formula & space group & system & functional & remark & result \\
\hline
hexagonal La2O3 & P-3m1 & F on O's site next to Sr on La's site, charge +1, spin 1/2, on the O site with 6 La at a mean 2.73 Å, about C1 symmetry & DD-PBE0 on HSE06 geometries & a lower, rearranged state exists & total fluorine spin population 0.00 electrons; total lanthanum spin population -0.01 electrons; total oxygen spin population 1.01 electrons; total strontium spin population 0.00 electrons \\
c-indium oxide & - & indium-site zinc neighboring oxygen-site fluorine, charge state +1, total spin 1/2, In site with CN = 6 (avg. In–O 2.19 Å), point group ≈ C1 & r2SCAN on HSE06 geometries & - & total fluorine spin population 0.00 electrons; total indium spin population -0.02 electrons; total oxygen spin population 0.98 electrons; total zinc spin population 0.05 electrons \\
monoclinic zirconia & P2_1/c & zirconium-site titanium neighboring oxygen-site fluorine, spin-1 defect with charge -1, at the oxygen site surrounded by 3 zirconium atoms at an average of 2.09 Å, symmetry close to C1 & PBEsol on HSE06 geometries & - & total fluorine spin population 0.02 electrons; total oxygen spin population 0.31 electrons; total titanium spin population 1.33 electrons; total zirconium spin population 0.34 electrons \\